{"compound": "SrBa3Ge2S8", "space_group": "Pm", "method": "DFT-PBEsol", "direction-averaged optical dielectric constant": 5.285, "long-wavelength refractive index n∞ averaged over polarisation directions": 2.299}
{"compound": "lithium rhodium sulfide LiRhS2", "space_group": "P-3m1", "method": "DFT-PBEsol", "hole effective mass (harmonic mean over directions) [mₑ]": 1.144, "G_Hill [GPa]": 41.22, "polycrystalline Young's modulus (Hill) [GPa]": 104.6, "second-order elastic constant C11 [GPa]": 176.6, "second-order elastic constant C12 [GPa]": 62.91}
{"compound": "PtO2F2", "space_group": "P-1", "method": "r2SCAN+rVV10", "lowest optical phonon frequency at Γ (imaginary shown as negative) [1/cm]": 114.6}
{"compound": "IrCuPt4", "space_group": "I422", "method": "DFT-HSE06", "remark": "doubtful: it includes the strain energy of another functional's geometry", "ΔEf [eV/atom]": 0.26}
{"compound": "Lu5N4", "space_group": "R-3m", "method": "HSE06+D3(BJ)", "V/N [Å³/atom]": 14.7}
{"compound": "zirconium vanadium sulfide ZrVS4", "space_group": "Cm", "system": "lattice parameters set to ZrMoS4 values", "method": "r2SCAN+D3(BJ)", "⟨dNN⟩ [Å]": 2.420, "mean bond length between the V site and its 6 nearest neighbours [Å]": 2.401}
{"compound": "Ca2Pd2Si", "space_group": "Immm", "method": "DFT-r2SCAN", "room-temperature resistivity [μΩ cm]": 19.8}
{"compound": "Ba2PI", "space_group": "P-3m1", "method": "DFT-PBEsol", "remark": "doubtful: two programs disagree under PBEsol", "average lattice thermal conductivity at 300 K [W/mK]": 1.429, "300 K lattice thermal conductivity (LTC) transverse to the c axis [W/mK]": 1.617, "κL along the c axis at 300 K [W/mK]": 1.053, "direction-averaged lattice contribution to the thermal conductivity at 300 K with every element isotopically pure [W/mK]": 1.431}